Simulation summary

Q: What does DFT (PBEsol) give for monoclinic Nb3WNi4Ge4 (Pm, no. 6)?
A: The near-Fermi-level density of states (DOS, window half-width ≈ 0.4 eV) is 0.572 states/eV per atom and the NbNiGe–WNiGe mixing energy (Pnma endmembers as reference) is -5.875 meV atom⁻¹.